DFT results

YPtGe2 [Immm], r2SCAN-relaxed structure, a < b < c
functional: DFT-HSE06
ρ₀λ product along a (constant mean free path approximation): 18.5 ×10⁻¹⁶ Ω m²
ρ₀λ product along b (constant mean free path approximation): 45.1 ×10⁻¹⁶ Ω m²
(ρ₀λ)_c, constant mean free path: 26.7 ×10⁻¹⁶ Ω m²
constant-mean-free-path ρλ (harmonic mean over the three principal axes): 26.4 ×10⁻¹⁶ Ω m²

Ni2AuSn4 [R-3m]
functional: TASK
remark: not checked against measurements
ρ₀λ product along a (constant mean free path approximation): 10.5 ×10⁻¹⁶ Ω m²
(ρ₀λ)_c, constant mean free path: 23.9 ×10⁻¹⁶ Ω m²
orientation-averaged ρ₀λ figure of merit in the constant-mean-free-path approximation: 12.9 ×10⁻¹⁶ Ω m²